Computed values

[HSE06] ZnSiN2 in P-42c, anion: N: reaction energy for hydrolysis to NH₃ = -0.78 eV per H₂O
[r²SCAN] KNbN₂ in P4₁2₁2, anion: N: reaction energy for hydrolysis to NH₃ = -1.28 eV per H₂O